Q: What does r2SCAN+U give for Ga2 Mn1 O8 Te1 in Cmmm?
A: The electron mass (along c) is 2.7 m_e, the electron mass (along b) is 9.2 m_e and the electron mass (along a) is 11 m_e.

Q: What does r2SCAN give for Cs2KCmF6 in P-1?
A: The field gradient Vzz (Cs) is -6.04 ×10²¹ V/m², the field gradient's asymmetry (Cs) is 0.01, the quadrupole coupling size (Cs) is 0.501 MHz, the highest NQR line (Cs) is 0.107 MHz, the field gradient Vzz (K) is 0.21 ×10²¹ V/m² and the field gradient's asymmetry (K) is 0.25.

Q: What does r2SCAN give for Au2GaAl3 in P-4m2?
A: The bulk modulus is 115 GPa.

Q: What does r2SCAN+rVV10 shifted to the HSE06 gap give for Cl1 Cs2 Hf1 I5 in I4mm?
A: The onset of direct absorption at 1 per μm is 3.20 eV, the calculated onset above band gap is 0.22 eV, the onset of direct absorption at 10 per μm is 3.47 eV, the direct absorption at 589 nm is 0.00 per μm and the efficiency of an ideal solar cell 0.5 μm thick by direct absorption is 3.1 %.

Task: estimate the r2SCAN result for Ce1 Li1 S4 Y1 in Imma.
Answer: r2SCAN gap without the coupling 1.35 eV

Q: What does r2SCAN give for Ca1 Ge4 O9 in C2?
A: The gap slope with pressure is 64.3 meV/GPa, the calculated gap slope with log volume is -7.94 eV, the calculated least direct gap slope with log volume is -7.83 eV and the hydrostatic bulk modulus is 124 GPa.

Task: estimate the r2SCAN result for Cs3 Nb5 O14 in P31m.
Answer: mean Bader basin volume (Cs) 35.6 Å³, mean Bader basin volume (Nb) 11.3 Å³ and mean Bader basin volume (O) 18.3 Å³

Q: What does r2SCAN give for Ag2 Ba3 In1 in Cmmm?
A: The elastic constant (C11) is 43.4 GPa, the elastic constant (C12) is 13.0 GPa, the elastic constant (C13) is 17.9 GPa, the elastic constant (C22) is 45.0 GPa, the elastic constant (C23) is 16.7 GPa and the elastic constant (C33) is 39.3 GPa.

Task: estimate the r2SCAN result for Ag2 Cu1 Ge1 S4 in I-4.
Answer: volume 20.7 Å³ per atom

Q: What does r2SCAN+rVV10 give for Ba4 Bi5 Ge2 in P2/m?
A: The mean Bader charge (Ba) is 1.24 e, the mean Bader charge (Ge) is -0.76 e and the mean Bader charge (Bi) is -0.69 e.

Q: What does r2SCAN+U give for CeMnPuO6 in P42nm?
A: The electron mass (in the ab plane) is 48 m_e and the electron mass (along c) is 24 m_e.

Task: estimate the r2SCAN result for FeIr2 in Cm.
Answer: energy of formation -0.11 eV per atom

Task: estimate the r2SCAN+U+rVV10 result for Ag2 Br6 Cr1 in P-1.
Answer: resistivity times mean free path along worst axis 468 ×10⁻¹⁶ Ω m² and spin polarisation of current 97 %

Task: estimate the r2SCAN result for NbPd15Sn4 in P4/mmm.
Answer: unscreened plasma energy of free electrons 1.97 eV, least unscreened plasma energy over polarisations 1.36 eV, plasmonic quality −ε1/ε2 at 633 nm 0.19, sunlight absorbed by an opaque piece 36 %, daylight through a 10 nm film 15 % and width of hyperbolic range 0.00 eV

Q: What does r2SCAN give for In6 Mg2 Sr1 in Immm?
A: The states at the Fermi level is 0.32 per eV per atom.

Task: estimate the r2SCAN result for Al1 Ga3 Ni4 Y2 in P-4m2.
Answer: nearest neighbours (Ni–Ga) 2.36 Å, nearest neighbours (Ni–Al) 2.42 Å and nearest neighbours (Y–Ni) 3.07 Å

Q: What does r2SCAN give for Cu1 Hf5 Sb3 in P6_3/mcm?
A: The reflectance (450 nm) is 45 %, the reflectance (550 nm) is 51 %, the reflectance (633 nm) is 51 % and the reflectance (650 nm) is 51 %.

Task: estimate the r2SCAN result for Co2 La4 Rh1 in I-42d.
Answer: mean Bader basin volume (La) 24.0 Å³, mean Bader basin volume (Co) 23.8 Å³ and mean Bader basin volume (Rh) 27.9 Å³

Task: estimate the r2SCAN+rVV10 result for Ge3 I5 La6 in C2/m.
Answer: mean Bader charge (La) 1.57 e, mean Bader charge (Ge) -1.92 e and mean Bader charge (I) -0.73 e

Task: estimate the r2SCAN result for Co1 N1 Zr3 in Cmcm.
Answer: volume 16.2 Å³ per atom

Task: estimate the r2SCAN+rVV10 result for C24H18Cl4N2O8 in P-1.
Answer: hole mass (along a) 9.5 m_e

Q: What does HSE06 give for Ba1 H1 O4 Rb1 Si1 in P2_1?
A: The calculated least direct gap is 5.56 eV and the calculated band gap with spin-orbit coupling is 5.57 eV.

Task: estimate the r2SCAN result for Ag1 C2 Cs1 in P4_2/mmc.
Answer: energy of formation 0.31 eV per atom

Q: What does r2SCAN+rVV10 give for In6 Rh1 Sb2 in P-62m?
A: The plasma frequency is 4.63 eV, the rms Fermi velocity is 7.63 ×10⁵ m/s, the resistivity times mean free path is 18.2 ×10⁻¹⁶ Ω m², the lowest plasma frequency is 4.52 eV, the highest plasma frequency is 4.83 eV and the resistivity times mean free path along best axis is 16.7 ×10⁻¹⁶ Ω m².